Computed values

With LAK on r2SCAN geometries, we obtain for a Ga atom (bonded to 4 O at 1.85 to 1.89 Å) in low-density amorphous structure of InGaZnO₄ at 5.53 grams per cubic centimetre (undefected host, quenched structure no. 2) (remark: such values missed their lab check; a learned potential made the glass) a nuclear quadrupole coupling constant C_Q of ⁷¹Ga of -10.7 MHz.